DFT results

With LAK on r2SCAN geometries, we obtain for a Zn atom (bonded to 3 O; to 4 O without the defect; 1.99 Å from the defect) at an O vacancy (charge 0; the missing O was bonded to 2 Ga and 1 Zn; nearest metals Ga at 1.6 Å, Ga at 1.6 Å, Zn at 2.0 Å, Zn at 3.8 Å and In at 3.8 Å) in amorphous InGaZnO4 (remark: such values missed their lab check; a learned potential made the glass) a QCC C_Q for Zn-67 of -36.9 MHz.
Calculations on a Zn atom (bonded to 4 O; 3.83 Å from the defect) at an O vacancy (charge +2; the missing O was bonded to 2 Ga and 1 Zn; nearest metals Ga at 1.7 Å, Zn at 1.9 Å, Ga at 1.9 Å, Zn at 3.3 Å and In at 3.3 Å) in amorphous mixed oxide of indium, gallium and zinc in the atomic proportions 1:1:2 with r²SCAN (remark: such values missed their lab check; a learned potential made the glass; the structure isn't a minimum in HSE06; includes a lasting rearrangement of the glass) yield a QCC C_Q for Zn-67 of -11.4 MHz and an asymmetry parameter η of the electric field gradient tensor of 0.59.
Calculations on a Zn atom (bonded to 4 O; 3.91 Å from the defect) at interstitial H (charge -1; as H on metal; nearest metals In at 1.9 Å, In at 2.1 Å, In at 3.0 Å, Zn at 3.3 Å and Ga at 3.6 Å) in amorphous mixed oxide of indium, gallium and zinc in the atomic proportions 4:2:3 with r²SCAN (remark: such values missed their lab check; a learned potential made the glass; usually not the lowest form at this charge) yield a QCC C_Q for Zn-67 of 32.9 MHz and an asymmetry parameter η of the electric field gradient tensor of 0.31.
Calculations on a Zn atom (bonded to 4 O at 1.97 to 2.05 Å) in non-crystalline In-Zn oxide of metal composition In:Zn = 1:1 (quenched sample no. 1, free of defects) with r²SCAN (remark: such values missed their lab check; a learned potential made the glass) yield a QCC C_Q for Zn-67 of 29.5 MHz and an asymmetry parameter η of the electric field gradient tensor of 0.44.
Calculations on a Zn atom (bonded to 4 O; 3.54 Å from the defect) at an O vacancy (charge 0; the missing O was bonded to 1 In, 1 Ga and 2 Zn; nearest metals Ga at 1.5 Å, Zn at 1.5 Å, Zn at 2.3 Å, In at 2.7 Å and Ga at 3.4 Å) in amorphous In-Ga-Zn oxide (In:Ga:Zn = 1:3:2) with r²SCAN (remark: such values missed their lab check; a learned potential made the glass) yield a QCC C_Q for Zn-67 of 18.6 MHz and an asymmetry parameter η of the electric field gradient tensor of 0.62.